compound, symmetry, system, method, density of states within about 0.2 eV of the Fermi level [states/eV per atom]
Ti3Sn, I4/mmm, "(100) surface, 8.0 Å film", DFT-HSE06, 0.618
intermetallic V3Ru2, P4/mmm, "(110)-oriented surface, slab thickness = 4.2 Å", DFT-HSE06, 0.687